Calculated properties

gaseous SiH3(OtBu), name: (tert-butoxy)silane / G0W0@ωB97X-D3(BJ)//ωB97X-D3(BJ) / binding energy of occupied level 1 (counted from the highest, with levels of like energy grouped) 10.5 eV / binding energy of occupied level 2 (counted from the highest, with levels of like energy grouped) 11.0 eV / binding energy of occupied level 3 (counted from the highest, with levels of like energy grouped) 12.4 eV / binding energy of occupied level 4 (counted from the highest, with levels of like energy grouped) 13.1 eV / binding energy of occupied level 5 (counted from the highest, with levels of like energy grouped) 13.4 eV / binding energy of occupied level 6 (counted from the highest, with levels of like energy grouped) 13.6 eV
unsupported thin film of zincblende ZnO (F-43m) cut parallel to (110), 10 cation layers thick, 2×2 slab with H2O adsorbed on both sides, 3 per 58 Å² on each, indexed to a 4.5 × 4.5 × 4.5 Å cell / r2SCAN+rVV10 (remark: not checked against measurements) / mean bond length in cation layer 1 (counted from the surface, mean of both faces) 2.029 Å / mean bond length in cation layer 2 (counted from the surface, mean of both faces) 1.970 Å / mean bond length in cation layer 3 (counted from the surface, mean of both faces) 1.969 Å / mean bond length in cation layer 4 (counted from the surface, mean of both faces) 1.968 Å / mean bond length in cation layer 5 (counted from the surface, mean of both faces) 1.968 Å
monoclinic ZrO2 (P21/c), Ga on Zr's site next to Ta on Zr's site, charge +1, spin 1/2, about C1 symmetry, nucleus: Ga with 6 O at 1.91 to 2.15 Å, part of the defect, 2.15 Å from the atom with the most spin / PBEsol on HSE06 geometries (remark: a lower, rearranged state exists; the isotropic part lacks core polarization) / isotropic ⁶⁹Ga hyperfine coupling a -50.9 MHz / axial ⁶⁹Ga hyperfine coupling b (A∥ = a + 2b) -0.80 MHz
gallium monophosphide, Os on the Ga site (Os_{Ga}), μ_tot(q = 0) = 1 μB, μ_tot(q = -1) = 2 μB / HSE06 (remark: the spin is unsure) / transition level above valence band (0/-1) 1.52 eV / transition level below conduction band (0/-1) 0.74 eV
am-HfO2 with a surface OH concentration of 6.7 per nm², surface O atom (bonded to 2 Hf, and to C of the adsorbate; 2.2 Å below the adsorbate-free surface's top heavy atom) beside intact adsorbed CH2, adsorbed at an areal density of 0.84/nm² / PBEsol ΔSCF on r2SCAN+rVV10 geometries (remark: its lab check passed, but had no case like this; one small patch, and a learned potential made the glass; at best metastable, as a reacted form is lower; a bond of the surface opens) / core-level O 1s binding energy (from the vacuum level of the adsorbate-free surface, calibrated to one measured line) 535.63 eV / core-level O 1s binding-energy shift (relative to the substrate's own line) 1.12 eV
tetragonal (P42/nmc) ZrO2:Sc,H with Sc at a cation-site fraction of 6.25% and H at an anion-site fraction of 3.12%, relaxed lattice parameters and positions (zero stress), one Zr30Sc2O62H2 SQS, no configurational averaging / r²SCAN (remark: the same calculation in r2SCAN+rVV10 missed its lab check) / energy relative to the polar Pca21 phase 27.5 meV per formula unit
gallium mononitride, pair made of Ge on the Ga site and Fe on the Ga site (Ge_{Ga}–Fe_{Ga}), charge +1, spin 5/2, about Cs symmetry, nucleus: Ga with 4 N at 1.93 to 1.99 Å, 3.18 Å from the atom with the most spin, mean of 2 alike / r2SCAN on HSE06 geometries (remark: the isotropic part lacks core polarization; in a test radical the isotropic part was over 25% off the all-electron value) / isotropic ⁶⁹Ga hyperfine coupling a 8.13 MHz / axial ⁶⁹Ga hyperfine coupling b (A∥ = a + 2b) 1.11 MHz
Ge(100)-(2×1) with Cl-saturated dimers (1 Cl on each dimer Ge), one impact of a neutral 25 eV Ar atom, θin = 0°, aimed 0.1 Å from the topmost atom, here Cl, along a line 0.10 Å from Cl 2.0 Å above the top and 0.69 Å from Ge in the top level, surface at 0 K / r2SCAN molecular dynamics (remark: not checked against measurements; not converged with the k-mesh; one trajectory, not a mean) / number of the slab's bonds left broken (between the atoms that remain, after relaxing) 6 / number of new bonds in the slab (between the atoms that remain, after relaxing) 5
hydroxylated α-Al2O3(0001) (5.1 terminal OH nm⁻², 5.1 bridging OH nm⁻²), reaction O-H* + SiH2Cl2 → O-SiH2Cl* + HCl (first ligand exchange), 1.37 nm² supercell / RPBE//r2SCAN+rVV10 (remark: r2SCAN+rVV10 missed its lab check on barriers; the saddle covers only part of the step) / activation barrier (from the start of the path) 0.52 eV / transition-state energy (relative to the separated reactants) 0.81 eV / reverse barrier (largest rise from a minimum to a saddle) 0.31 eV / overall barrier (largest rise from any state to a later one, desorption included) 0.81 eV
amorphous Ga-Zn oxide (Ga:Zn = 1:5), O atom (bonded to 1 Ga and 3 Zn at 1.86 to 2.30 Å), defect-free, quenched sample 7 / HSE06 on r2SCAN geometries (remark: such values missed their lab check; a learned potential made the glass) / quadrupole coupling C_Q of ¹⁷O -3.13 MHz
cleavage of the Sc-O bond in Sc(OH)2(H2O)-OSi(OH)3 (a model cluster for Sc silicate) by aqueous HCl, extra explicit H2O: 3, etchant: 1 mol/L, preassociated, pathway: metal binds incoming ligand first / ωB97M-V/C-PCM//B3LYP-D4 (remark: this method missed its lab check; includes the metal's uptake of water; the metal may hold too few waters; forms with a further bridge, which can be much lower, were left out) / Gibbs energy of the reactant complex relative to the separated reactants (25 °C) -118.7 kJ/mol / Gibbs energy of the first transition state relative to the separated reactants (Sc-Cl forms, 25 °C) -85.4 kJ/mol / Gibbs energy of the first intermediate relative to the separated reactants (with the bond whole and a new group other than water on the metal, 25 °C) -117.4 kJ/mol / Gibbs energy of the second transition state relative to the separated reactants (2 H transfers, 25 °C) -78.6 kJ/mol / Gibbs energy of the second intermediate relative to the separated reactants (with the bond whole and a new group other than water on the metal, 25 °C) -87.6 kJ/mol / Gibbs energy of the third transition state relative to the separated reactants (Sc-O breaks, 25 °C) -57.1 kJ/mol
amorphous oxide of In and Ga in the atomic ratio 1:1, O atom (neighbours Ga at 1.93 Å (which has 6 O), In at 2.09 Å (5 O), In at 2.12 Å (6 O)), defect-free quenched configuration #5, spectral broadening 1 eV, measured ZnO peak used as the energy calibration standard / LAK with a full core hole on r2SCAN geometries (remark: not checked against measurements; a learned potential made the glass) / peak cross-section of the O K-edge absorption (1st of 2 peaks) 0.82 Mb / peak cross-section of the O K-edge absorption (2nd of 2 peaks) 0.71 Mb
gaseous Zn(SMe)2, name: bis(methanethiolato)zinc / G0W0@ωB97X-D3(BJ)//ωB97X-D3(BJ) / binding energy of occupied level 1 (counted from the highest, with levels of like energy grouped) 9.1 eV
elemental silicon, pair made of a substitutional Sn atom and a substitutional Ga atom (Sn_{Si}–Ga_{Si}), most favourable atomic arrangement for each defect charge / DD-r2SCAN (remark: one charge would lose its carrier to a band) / transition level above valence band (+1/0) -0.10 eV / pressure coefficient of the transition level's height above the valence band (+1/0) -2 meV/GPa / pressure coefficient of the transition level's depth below the conduction band (+1/0) -15 meV/GPa
amorphous oxide of In and Zn in the atomic ratio 1:1, O atom (bonded to 3 In and 1 Zn; 3.73 Å from the defect) at interstitial H (charge -1; as a hydroxyl; nearest metals In at 2.5 Å, In at 2.7 Å, In at 2.8 Å, In at 2.8 Å and In at 3.1 Å) / LAK on r2SCAN geometries (remark: such values missed their lab check; a learned potential made the glass; it may ionize in a larger cell; metals trap two of the electrons, and in HSE06 such forms are almost never as stable as charge +1) / quadrupole coupling C_Q of ¹⁷O 2.37 MHz
gas-phase reaction Cu(Me-amd) + CH3 → Cu(CH3NC(CH2)NCH3) + CH4, Me-amd: N,N'-dimethylacetamidinate / transition-state theory with Eckart tunneling on ωB97M-V//ωB97X-D3(BJ) (remark: not checked against measurements) / log10 of the reaction probability per collision (100 °C, high-pressure limit) -9.3 / log10 of the reaction probability per collision (200 °C, high-pressure limit) -8.4 / log10 of the reaction probability per collision (300 °C, high-pressure limit) -7.7 / log10 of the reaction probability per collision (400 °C, high-pressure limit) -7.1